## melt-quenched amorphous InGaZnO<sub>4</sub> (quench rate 3 K/ps), H atom (neighbours Zn at 1.82 Å (which has 4 O); nearest O at 2.52 and 2.54 Å) with the most spin in its sphere at interstitial H (charge 0; as H on metal; nearest metals Zn at 1.8 Å, Ga at 2.7 Å, Zn at 2.8 Å, Ga at 3.1 Å and Ga at 3.2 Å)
r2SCAN meta-GGA results
remark: a learned potential made the glass; this form is never the stable one in HSE06
isotropic ¹H hyperfine coupling: 1157 MHz
principal ¹H hyperfine value (smallest in size): 1154 MHz
principal ¹H hyperfine value (middle in size): 1156 MHz
principal ¹H hyperfine value (largest in size): 1159 MHz